* NiAl5 [P4/mmm]: r2SCAN mean density of states in a window of roughly ±0.2 eV centred on EF 0.345 states/eV per atom
* cubic antiperovskite MgCNi₃, 12 GPa: LDA mean density of states in a window of roughly ±0.2 eV centred on EF 0.823 states/eV per atom
* hcp magnesium metal [P6₃/mmc, #194]: PBEsol mean density of states in a window of roughly ±0.2 eV centred on EF 0.428 states/eV per atom, intraband plasma frequency ωp (isotropic average) 7.753 eV, in-plane Drude plasma frequency 7.577 eV, Drude ħω_p (c-axis component) 8.094 eV, direction-averaged ρλ 9.432 10⁻¹⁶ Ω m², in-plane ρλ product 9.698 10⁻¹⁶ Ω m²
* strontium digallide [P6/mmm, #191]: PBE mean density of states in a window of roughly ±0.2 eV centred on EF 0.426 states/eV per atom, mean magnitude of the group velocity on the Fermi surface 5.523 10⁵ m/s
* γ-TiAl [P4/mmm], +1.5% biaxial strain in the (001) plane: revPBE mean density of states in a window of roughly ±0.2 eV centred on EF 0.931 states/eV per atom, mean magnitude of the group velocity on the Fermi surface 3.632 10⁵ m/s, E_strained − E_unstrained 4.140 meV atom⁻¹, mean in-plane normal stress in the tension-positive convention 2.480 GPa
* Cu3Au-type Pt₃Sn: PBEsol mean density of states in a window of roughly ±0.2 eV centred on EF 0.295 states/eV per atom, mean magnitude of the group velocity on the Fermi surface 3.117 10⁵ m/s, shear modulus (VRH average) 69.27 GPa, Hill-averaged Young's modulus 188.9 GPa, stiffness matrix element C11 306.9 GPa, stiffness matrix element C12 193.3 GPa
* cubic niobium monocarbide: LDA mean density of states in a window of roughly ±0.2 eV centred on EF 0.353 states/eV per atom, mean magnitude of the group velocity on the Fermi surface 8.248 10⁵ m/s
* calcium digermanide [I4/mmm, #139]: PBEsol mean density of states in a window of roughly ±0.2 eV centred on EF 0.487 states/eV per atom, mean magnitude of the group velocity on the Fermi surface 6.005 10⁵ m/s